Calculated properties

When the aqueous cleavage of the Nb-N bond of NbO(OH)2-NHNbO(OH)2 (a cluster model of the oxidised surface of a nitride of Nb) by water (3 further explicit waters, in pure water, hydrolysis) is calculated with ωB97M-V/SMD//B3LYP-D4 (remark: this method missed its lab check; includes the metal's uptake of water; the metal may hold too few waters; forms with a further bridge, which can be much lower, were left out), the electronic energy change on forming the reactant complex from the isolated reactants is -150.7 kJ mol⁻¹, the ΔE‡ for Nb–N cleavage relative to separated reactants is -111.8 kJ mol⁻¹ and the electronic energy of the product complex relative to the isolated reactants is -191.8 kJ mol⁻¹.

We ran ωB97M-V/SMD//B3LYP-D4 on Si–O bond cleavage in SiF3-OSi(OH)3 (a cluster model of SiO2) by OH⁻ in aqueous solution (no extra explicit waters, [etchant] = 1 mol/L, by an associative mechanism) (remark: this method missed its lab check; with so few waters the separated reactants lie too high, so the etchant seems too reactive) and found that its electronic energy change on forming the reactant complex from the isolated reactants is -103.2 kJ mol⁻¹, its ΔE_elec of TS1 (Si–O formation, H transfer) vs. separated reactants is -101.6 kJ mol⁻¹, its electronic energy of the intermediate (IM, adduct) relative to the separated-reactant asymptote is -184.0 kJ mol⁻¹, its electronic energy of TS2 (Si-O bond cleavage and H transfer) relative to the separated reactants is -89.6 kJ mol⁻¹ and its electronic energy of the product complex relative to the isolated reactants is -131.9 kJ mol⁻¹.

When Hf–O bond cleavage in Hf(OH)F2-OHf(OH)3 (a cluster model of HfO2) by OH⁻ in aqueous solution (3 extra explicit H2O, [etchant] = 1 M, hydrolysis pathway) is calculated with ωB97M-V/SMD//B3LYP-D4 (remark: this method missed its lab check; includes the metal's uptake of water; the metal may hold too few waters; forms with a further bridge, which can be much lower, were left out), the electronic energy change on forming the reactant complex from the isolated reactants is -255.5 kJ mol⁻¹, the ΔE‡ for Hf–O cleavage relative to separated reactants is -196.3 kJ mol⁻¹ and the electronic energy of the product complex relative to the isolated reactants is -201.3 kJ mol⁻¹.

When the aqueous cleavage of the Ge-N bond of GeF3-NH2 (a cluster model of the oxidised surface of a nitride of Ge) by F⁻ (3 further explicit waters, etchant at 1 mol/L, associative path) is calculated with ωB97M-V/SMD//B3LYP-D4 (remark: this method missed its lab check), the electronic energy change on forming the reactant complex from the isolated reactants is -31.0 kJ mol⁻¹, the electronic energy of adduct IM1 with respect to the separated reactants is -79.7 kJ mol⁻¹, the E_el(TS2, 2 H transfers) − E_el(separated reactants) is -59.0 kJ mol⁻¹, the ΔE_elec of INT2 (adduct) vs. separated reactants is -103.8 kJ mol⁻¹, the electronic energy of the third transition state (2 hydrogen transfers) with respect to the isolated reactants is -87.4 kJ mol⁻¹ and the relative electronic energy of intermediate 3 (adduct, separated reactants as zero) is -128.3 kJ mol⁻¹.

We ran ωB97M-V/SMD//B3LYP-D4 on H3PO4-mediated Hf–O bond scission in the HfO2 model cluster Hf(OH)F2-OHf(OH)3 in water (1 M etchant, 3 more waters treated explicitly, bond from the metal to the incoming group forms first) (remark: this method missed its lab check; includes the metal's uptake of water; the metal may hold too few waters; forms with a further bridge, which can be much lower, were left out) and found that its electronic energy change on forming the reactant complex from the isolated reactants is -194.2 kJ mol⁻¹, its ΔE_elec of TS1 (Hf-O formation) vs. separated reactants is -178.9 kJ mol⁻¹, its electronic energy of INT1 (scissile bond intact, new group other than water bound to the metal) relative to the isolated reactants is -248.0 kJ mol⁻¹, its ΔE_elec of the H-transfer transition state TS2 vs. separated reactants is -213.0 kJ mol⁻¹, its relative electronic energy of intermediate 2 with the bond uncleaved and a new ligand other than water at the metal center (separated reactants = 0) is -209.7 kJ mol⁻¹ and its electronic energy of the product complex relative to the isolated reactants is -215.7 kJ mol⁻¹.

We ran ωB97M-V/SMD//B3LYP-D4 on H-rich nitride or polysilazane cluster SiH2(NH2)-H: Si-H bond cleavage by aqueous HF2⁻ (associative pathway, 3 additional explicit waters, etchant concentration 1 mol/L) (remark: this method missed its lab check) and found that its electronic energy change on forming the reactant complex from the isolated reactants is -33.0 kJ mol⁻¹, its ΔE_elec of TS1 (Si-F formation) vs. separated reactants is -22.8 kJ mol⁻¹, its electronic energy of adduct IM1 with respect to the separated reactants is -88.8 kJ mol⁻¹, its electronic energy at the second saddle point (forming Si···F bond) with the separated reactants taken as zero is -66.9 kJ mol⁻¹, its ΔE_elec of INT2 (adduct) vs. separated reactants is -87.0 kJ mol⁻¹ and its E_elec(TS3, Si–H cleavage) − ΣE_elec(isolated reactants) is -20.9 kJ mol⁻¹.

We ran ωB97M-V/SMD//B3LYP-D4 on the aqueous oxidation of the Si-H bond of SiH(SiH3)2-H (a cluster model of silicon) by HO2⁻ (6 further explicit waters, etchant at 1 mol/L, multistep oxidation) (remark: this method missed its lab check) and found that its electronic energy change on forming the reactant complex from the isolated reactants is -23.5 kJ mol⁻¹, its ΔE_elec of TS1 (Si-O formation) vs. separated reactants is -28.3 kJ mol⁻¹, its electronic energy of the intermediate (IM, adduct) relative to the separated-reactant asymptote is -37.7 kJ mol⁻¹, its SCF energy of TS2 relative to the separated reactants, H-O bond making with Si-H and O-O bond rupture is 38.0 kJ mol⁻¹ and its electronic energy of the product complex relative to the isolated reactants is -472.2 kJ mol⁻¹.

We ran ωB97M-V/SMD//B3LYP-D4 on the aqueous cleavage of the Sn-O bond of Sn(OH)-OSnOH (a cluster model of SnO) by H3PO4 (3 further explicit waters, etchant at 1 mol/L, a path on which the metal first binds the new group) (remark: this method missed its lab check; includes the metal's uptake of water; the metal may hold too few waters; forms with a further bridge, which can be much lower, were left out) and found that its electronic energy change on forming the reactant complex from the isolated reactants is -176.1 kJ mol⁻¹, its ΔE_elec of TS1 (Sn-O formation) vs. separated reactants is -168.9 kJ mol⁻¹, its E_el(intermediate) − E_el(separated reactants) with the bond intact and a new non-H2O ligand on the metal is -188.7 kJ mol⁻¹ and its electronic energy of the product complex relative to the isolated reactants is -177.9 kJ mol⁻¹.

When breaking of the Si–O bond in the SiO2 model compound Si(OSiH3)2(OH)-OH by HF combined with H3PO4 under aqueous conditions (with 3 extra water molecules treated explicitly, 1 mol L⁻¹ preassembled etchant, via an associative pathway) is calculated with ωB97M-V/SMD//B3LYP-D4 (remark: this method missed its lab check), the electronic energy change on forming the reactant complex from the isolated reactants is -38.8 kJ mol⁻¹, the ΔE_elec of TS1 (Si–F formation, H transfer) vs. separated reactants is -20.7 kJ mol⁻¹, the electronic energy of adduct IM1 with respect to the separated reactants is -42.6 kJ mol⁻¹, the ΔE_elec of the H-transfer transition state TS2 vs. separated reactants is -32.8 kJ mol⁻¹, the ΔE_elec of INT2 (adduct) vs. separated reactants is -39.2 kJ mol⁻¹ and the E_elec(TS3, Si–O cleavage) − ΣE_elec(isolated reactants) is -31.6 kJ mol⁻¹.